Calculated properties

Task: estimate the r2SCAN+rVV10 result for the band of the Ge-H stretch of GeH bonded to three Ge (4 modes per cell) at the reacting site after the step Ge-H* + MoO2Cl2 → Ge-MoO2Cl* + HCl on Ge(111), with one H on each top Ge atom (1.2 nm² cell) (remark: the product may have lower forms).
Answer: harmonic vibrational frequency (intensity-weighted average) 2070 1/cm, anharmonic frequency (Morse estimate) 1991 1/cm and harmonic wavenumber with deuterium substituted for hydrogen 1473 1/cm

Task: estimate the LAK on r2SCAN geometries result for an O atom (bonded to 2 In, 1 Ga and 1 Zn at 1.97 to 2.17 Å) in amorphous In-Ga-Zn oxide (In:Ga:Zn = 1:2:1) (defect-free, quenched sample 8) (remark: such values missed their lab check; a learned potential made the glass).
Answer: C_Q(¹⁷O) 2.33 MHz

Task: estimate the B3LYP-D4/C-PCM with no outer waters result for [Hg(SO₄)(OH)(H₂O)₂]- (solvent: water) (distorted seesaw, singlet, ligand bound by 1 sulfuryl O; ligand, in any protonation state: sulfate).
Answer: highest harmonic vibrational frequency 3815 1/cm

Q: What does PBEsol on r2SCAN geometries give for Mo interstitial in a-ZrSiO₄ (in the 0 charge state, mean over the most stable site of each cell) (remark: not checked against measurements; a learned potential made the glass)?
A: The solution energy referenced to bulk Mo is 3.70 eV and the dissolution energy with respect to a free Mo atom is -3.42 eV.

Task: estimate the r2SCAN result for an In atom (with a share of the trapped electrons; neighbours O at 2.12, 2.15, 2.21 and 2.23 Å; nearest metal In at 2.74 Å; 3.24 Å from the defect) at interstitial H (charge -1; as a hydroxyl; nearest metals Ga at 2.3 Å, Zn at 2.5 Å, Zn at 3.0 Å, In at 3.2 Å and Zn at 3.4 Å) in amorphous mixed oxide of indium, gallium and zinc in the atomic proportions 1:3:2 (remark: such values missed their lab check, which had only other elements; a learned potential made the glass; metals trap two of the electrons, and in HSE06 such forms are almost never as stable as charge +1; the sign means little, as η is near 1).
Answer: ¹¹⁵In NMR quadrupolar coupling parameter C_Q 106 MHz and EFG asymmetry parameter η 1

Q: What does r2SCAN give for a complex of a substitutional S atom and a substitutional S atom in diamond (carbon) (charge state +2) (remark: such values missed their lab check; one k-point can split like atoms by about 0.3 eV)?
A: The C 1s binding-energy shift from the defect-free crystal in the initial-state approximation (average of 3 atoms 2.0 Å from the defect center) is 2.26 eV, the C 1s binding-energy shift from the defect-free crystal in the initial-state approximation (average of 3 atoms 2.2 Å from the defect center) is 2.57 eV, the C 1s binding-energy shift from the defect-free crystal in the initial-state approximation (average of 2 atoms 2.7 Å from the defect center) is 1.93 eV, the C 1s binding-energy shift from the defect-free crystal in the initial-state approximation (average of 3 atoms 3.1 Å from the defect center) is 1.67 eV, the C 1s binding-energy shift from the defect-free crystal in the initial-state approximation (average of 3 atoms 3.4 Å from the defect center) is 1.64 eV and the C 1s binding-energy shift from the defect-free crystal in the initial-state approximation (average of 2 atoms 3.5 Å from the defect center) is 1.38 eV.

Q: What does PBEsol give for the band of the antisymmetric C-H stretch of CH3 bonded to N (the 3rd highest in wavenumber of 3 such; one mode per cell) at the reacting site after the step Hf-O-H* + SiH(NMe2)3 → Hf-O-SiH(NMe2)2* + HNMe2 (earlier: HfCl4 binds at O-H and loses Cl as HCl, then H2O replaces the grafted group's Cl with OH, releasing HCl (three times)) on SiO₂(101) (α-cristobalite, 4.9 single silanols/nm²) (A_cell = 1.6 nm²) (remark: not checked against measurements; the product may have lower forms)?
A: The IR intensity per cell from the dynamic dipole normal to the surface is 0.4 km/mol.

Q: What does HSE06 on r2SCAN geometries give for an O atom (neighbours Ga at 1.86 Å (which has 4 O), In at 2.12 Å (5 O), In at 2.14 Å (5 O); 2.19 Å from the defect) at an O vacancy (charge +2; the missing O was bonded to 1 In and 2 Ga; nearest metals Ga at 1.8 Å, Ga at 2.3 Å, In at 2.5 Å, In at 3.1 Å and In at 3.4 Å) in amorphous In-Ga oxide (In:Ga = 1:1) (remark: such values missed their lab check; a learned potential made the glass)?
A: The C_Q(¹⁷O) is 5.50 MHz and the EFG asymmetry parameter η is 0.60.

Q: What does r2SCAN+rVV10 with PBEsol's Born charges and ε∞ give for perovskite-phase SrZrO₃ with La occupying 1 of the Sr sites and N occupying 1 of the O sites in 8 formula units (lowest-energy config. found, stress = 0, SG Pm, pseudocubic a ≤ b ≤ c, single domain, 0 K, const. strain) (remark: this method missed its lab check; the cell is polar, so this may be a frozen ferroelectric's response)?
A: The smallest principal value of the zero-frequency dielectric tensor is 33.7, the second-largest principal static dielectric constant is 36.6 and the largest principal static dielectric constant is 38.5.

Task: estimate the r2SCAN-D4//ωB97X-D3(BJ) result for the gas-phase ligand exchange CoCp2 + Al(CH3)3 → Co(CH3)Cp + Al(CH3)2Cp (remark: not checked against measurements).
Answer: enthalpy change from reactants to products at 298 K 141.5 kJ/mol

Task: estimate the transition-state theory on HSE06-D3(BJ)//r2SCAN+rVV10 with a ωB97M-V cluster correction result for the etch step (*Si)3Si(OH) + HCl(g) → (*Si)2SiCl(OH) + *SiH (HCl breaking the Si-Si back bond) on fully OH-capped Si(111) (1:1 ratio of OH to top-layer Si) (1.15 nm² slab model) (remark: r2SCAN+rVV10 missed its lab check on barriers; a higher saddle may lie on the way; a lower path may exist; the saddle covers only a later part of the step).
Answer: log10(r/s⁻¹) for barrier crossing per vacant site from the gas at 1 Torr and 25 °C -19.0, log10(r/s⁻¹) for barrier crossing per vacant site from the gas at 1 Torr and 250 °C -9.8, log10(r/s⁻¹) for barrier crossing per vacant site from the gas at 1 Torr and 600 °C -4.8, log10 of the forward rate constant (s⁻¹) at 25 °C, starting from the adsorbed reactant -14.8, log10 of the forward rate constant (s⁻¹) at 250 °C, starting from the adsorbed reactant -2.7 and log10 of the forward rate constant (s⁻¹) at 600 °C, starting from the adsorbed reactant 3.7

Q: What does ωB97M-V//ωB97X-D3(BJ) give for the gas-phase dissociation Ti(OMe)3(OSiMe3)⁺ → Ti(OMe)3 + OSiMe3⁺ (rearranged) (remark: not checked against measurements)?
A: The dissociation energy at 0 K is 1.91 eV.

Task: estimate the DD-PBE0 result for a single H trapped in an O vacancy in amorphous In₂O₃ (150-atom models) (n = 7 electron-trap sites, EF = E_CBM) (remark: a learned potential made the glass; not checked against measurements).
Answer: proportion of sites with equilibrium charge state +1 100 %

Q: What does r2SCAN with HSE06 band edges + a polaron self-interaction correction give for C-site In in orthorhombic silicon carbodiimide nitride in Aea2 (remark: the host's gap may be too narrow; this method missed its lab check)?
A: The ε(0/−1) − Ev is 1.95 eV and the Ec − ε(0/−1) is 3.82 eV.

Q: What does r2SCAN give for an O atom (bonded to 3 In and 1 Ga; 2.88 Å from the defect) at an O vacancy holding one H (charge -1; as H on metal; the missing O was bonded to 2 In and 2 Zn; nearest metals Zn at 1.9 Å, In at 2.2 Å, In at 2.3 Å, Zn at 2.3 Å and Zn at 3.0 Å) in amorphous In-Ga-Zn oxide (In:Ga:Zn = 3:1:1) (remark: not checked against measurements; a learned potential made the glass; it may ionize in a larger cell; metals trap two of the electrons, and in HSE06 such forms are almost never as stable as charge +1; without the cell's charged background, about 0.2 eV higher per unit of positive charge; with the core hole its sign may differ)?
A: The O 1s binding energy shift in the initial-state approximation, relative to the O mean in the pristine film is 0.15 eV and the initial-state chemical shift of the O 1s XPS binding energy from the same atom's defect-free value is 0.01 eV.

Q: What does DD-r2SCAN give for a complex of Be-site B and O-site F in wurtzite beryllium oxide in P6₃mc (lowest-energy structure taken separately for each charge) (remark: not checked against measurements)?
A: The lowest eigenvalue of the elastic dipole tensor in charge state 0 (positive for lattice expansion) is -2.1 eV, the median of the three elastic dipole tensor eigenvalues for the defect with charge 0 (positive when the crystal tends to expand) is 4.1 eV and the P1 in the 0 charge state (elastic dipole principal values ordered P1 ≥ P2 ≥ P3, positive for dilatation of the crystal) is 20.8 eV.

Q: What does r2SCAN on r2SCAN+rVV10 geometries give for a surface Ti atom (bonded to 5 N, and to N of the adsorbate; level with the adsorbate-free surface's top heavy atom; one of 3 alike) beside the adsorbed product of the step ZrCp(NMe2)3 → Zr(C5H5)(NMe2)2* + NMe2* on bare TiN(100) (coverage 0.86 per nm²) (remark: the program warned about the relaxation's electronic state; the product may have lower forms)?
A: The net Bader charge of the titanium atom in the ground state is 1.83 e, the Bader charge of Ti with the core hole (hole charge included) is 1.45 e and the CLS_max − CLS_min for Ti 2p3/2 over like atoms (initial state) is 0.44 eV.

Task: estimate the r2SCAN result for interstitial B diffusion in hexagonal tantalum nitride in P6̄2m (B substitutional on a N site by kick-out in the ground state, highest saddle of [001] migration, B coordinated by 1 N, host N atoms off their lattice sites).
Answer: minimum B-N distance 1.32 Å, distance from B to the nearest ideal N lattice site (vacant) 0.67 Å and boron hopping distance 2.35 Å

Q: What does PBEsol on rescaled r2SCAN geometries give for interstitial O paired with Mn substituting for Rh in cubic rhodium in Fm3̄m (108-atom host supercell, defects separated by 1.81 Å, no host atom adjacent to both, 3 rhodium atoms next to the oxygen) (remark: not checked against measurements)?
A: The binding energy (positive for attraction) is 0.808 eV.

Q: What does HSE06 give for C on Y's site in orthorhombic YF3 in Pnma (remark: this method missed its lab check)?
A: The most positive stable charge state is 1 e and the lowest thermodynamically stable charge state is -5 e.

Q: What does harmonic transition-state theory on optB88-vdW//rev-vdW-DF2 give for SiH₂Cl₂* ⟶ SiH₂Cl* + Cl* on a 8.9 nm⁻² Cl-precovered, Si-terminated Mo₃Si(110) surface (lateral cell area: 1.35 nm²) (remark: the same calculation in rev-vdW-DF2 missed its lab check on clean surfaces' barriers; it may split as it lands; the layer rearranges into a higher form than its reference, and a lower one may exist; DFT didn't follow the whole path)?
A: The log10(kf/s⁻¹) at 200 °C is -22.1, the log10(kf/s⁻¹) at 300 °C is -16.3 and the log10(kf/s⁻¹) at 400 °C is -12.2.

Q: What does r2SCAN give for Hf-site Co in hafnon (hafnium silicate) (lowest-energy structure taken separately for each charge) (remark: not checked against measurements)?
A: The ε(−1/−2) − Ev is 2.13 eV, the ∂(ε(-1/-2) − E_VBM)/∂P is 35 meV/GPa and the pressure coefficient of the depth of the (-1/-2) charge transition level below the conduction band edge is -11 meV/GPa.

Task: estimate the r2SCAN result for Nb diffusing by the vacancy mechanism in tetragonal copper dialuminide in I4/mcm (substitutional on the Al site, paired with V_Al).
Answer: niobium Bader net charge in the minimum-energy state 0.59 e, μ(Nb) in the lowest-energy state 0 Bohr magnetons, defect relaxation volume in the ground state -11.0 Å^3, shortest Nb–Al interatomic distance in the most stable configuration 2.81 Å and shortest Nb–Cu interatomic distance in the most stable configuration 3.18 Å

Q: What does r2SCAN+rVV10 give for the reaction Si-C + H2S → Si-SH + H-C of one molecule with one Si-C bond in hydrogen-free a-SiOC containing 9 at.% carbon (Si₄₂C₁₀O₆₄ cell) (at one 1.93 Å bond picked as typical, with the attacked Si bonded to 2 O and 2 C, and the leaving C to 4 Si at angles of 108°, 111° and 127° to the bond, at the transition state) (remark: the glass is a bond-switching model)?
A: The interatomic distance from the attacked Si center to the leaving-group C is 2.66 Å, the Si(attacked)–S(molecule) distance is 2.31 Å, the distance d(S–H) between the molecule's S and the H being transferred is 1.33 Å and the internuclear distance r from the migrating H to the leaving-group C is 2.29 Å.